{"formula": "V₂Te", "sg": "P4/nmm, No. 129", "xc": "r²SCAN+D3(BJ)", "calculated density [g/cm^3]": 7.124, "mean distance to the closest neighbouring atom [Å]": 2.659, "lattice parameter a [Å]": 3.213, "lattice constant c [Å]": 10.36, "average distance from the V site to its first coordination shell [Å]": 2.833}
{"formula": "AuLaBaTe₃", "sg": "Cmcm, No. 63", "xc": "DFT-r2SCAN", "average volume per atom [A^3/atom]": 34.4}